DFT results

We ran DFT (r2SCAN) on SnInPd2Sr(100) surface in P4/nmm, #129 (7.0-Å-thick slab) and found that its work function φ is 3.65 eV. When the (110) surface of YTi2Co3 in P4/mmm (8.4 Å film) is calculated with DFT (r2SCAN), the surface energy γ is 1.68 J/m^2. When a (100) film of Au4Cu5Zn (about 13 Å thick (on the ordered crystal's own axes)) is calculated with DFT (r2SCAN), the work function φ is 4.67 eV. We ran hybrid DFT (HSE06) on a neutral O interstitial in La3Au2Ag3 in P-62m (24-atom cell) and found that its density of states N(E) averaged over approximately EF ± 0.4 eV is 0.576 states/eV per atom. When SrBaSi(100) surface in Pnma, #62 (4.2-Å-thick slab) is calculated with SG4 (remark: doubtful: it includes the strain energy of another functional's geometry), the surface energy γ is 0.54 J/m^2. We ran r2SCAN+rVV10 on BaLa2PdO5 in P4/mbm and found that its calculated max. energy gap near EF is 2.826 eV and its calculated energy gap between occupied and unoccupied states is 2.826 eV. When TiNi(100) surface in Pnma, #62 (10.2-Å-thick slab) is calculated with DFT (r2SCAN), the surface energy γ is 2.34 J/m^2. We ran SevenNet-0 (machine-learned potential) on Ni2Ru2Mo in I4mm, #107 (remark: without LO-TO splitting) and found that its highest phonon wavenumber at q = 0 (without LO–TO splitting) is 271 1/cm. When Nb2Ta8Zr in C2/m, #12 is calculated with DFT (PBEsol), the density of states N(E) averaged over approximately EF ± 0.4 eV is 1.383 states/eV per atom. We ran DFT (PBEsol) on Au2RhSc(100) surface in I4/mmm, #139 (3.9-Å-thick slab) and found that its calculated band gap Eg is 0.00 eV. When Fe substituting for Cu in CeCu2In in Fm-3m (1 in 16) is calculated with DFT (PBEsol), the cell parameter a is 6.628 Å, the mean dopant-site bond length (CN = 8) is 2.859 Å and the relative change in volume per atom is -0.249 %. We ran DFT (r2SCAN) on CuNi2Co(11-20) surface in R-3m, #166 (7.4-Å-thick slab) and found that its magnetic moment is 0.83 μ_B/atom.